DFT results

Within r²SCAN, Pb_Hf (site 1 of 2) in Hf5N6Ti in R32 (substitution level 1/20) is found to have a unit-cell parameter a of 5.424 angstrom, a unit-cell parameter c of 16.26 angstrom, an average distance from the dopant site to its 6 nearest neighbors of 2.452 angstrom and a change in average atomic volume of 1.866 %.

Within GGA-PBEsol, Ni_Sn (10-fold site) in Pt2Sn3 in P6_3/mmc (doped with 5.56% nickel) is found to have a unit-cell parameter a of 4.288 angstrom, a unit-cell parameter c of 13.13 angstrom, an average distance from the dopant site to its 10 nearest neighbors of 2.956 angstrom and a change in average atomic volume of -2.070 %.